{"compound": "trigonal Mo2SeTe3", "space_group": "P3m1", "system": "Br_Se center, sublattice concentration 1/4", "method": "SevenNet-l3i5+D3(BJ) (machine-learned potential)", "substitution energy [eV]": 0.3}